Simulation summary

Crystal & Case & Method & Remark & Sublimation enthalpy at 298 K [kJ/mol] \\
\hline
sublimation 1/2 Au2(C10H17N2)2(s) → AuC10H17N2(g) (C10H17N2 has SMILES CC1(C)CC2CC(C)(C)[N-]C2=N1) & molecular crystal, space group Pbca, 4 formula units per primitive cell & r²SCAN+rVV10//rev-vdW-DF2 & the same calculation in rev-vdW-DF2 missed its lab check on differences between like compounds & 363.1 \\
solid Fe(C8H7F3NOS)2(OtBu) (C8H7F3NOS has SMILES Cc1nc(C=C([O-])C(F)(F)F)sc1C) & molecular crystal, space group P-1, 2 formula units per primitive cell & PBE0-D4//rev-vdW-DF2 & the same calculation in rev-vdW-DF2 missed its lab check on differences between like compounds & 154.9 \\
solid C15H30N3S6Sb (SMILES CCN(CC)C(=S)[S][Sb]([S]C(=S)N(CC)CC)[S]C(=S)N(CC)CC) & molecular crystal, space group P21/c, 4 formula units per primitive cell, an ordered model of a disordered crystal & r²SCAN-D4//rev-vdW-DF2 & the same calculation in rev-vdW-DF2 missed its lab check on differences between like compounds & 174.6 \\
sublimation 1/2 Fe2(C4H14NSi2)4(s) → FeC8H28N2Si4(g) (C4H14NSi2 has SMILES C[SiH](C)[N-][SiH](C)C) & molecular crystal, space group P-1, 1 formula unit per primitive cell & PBE0-D4//rev-vdW-DF2 & the same calculation in rev-vdW-DF2 missed its lab check on differences between like compounds; the crystal's bond lengths may be wrong, to judge by measurements & 163.8 \\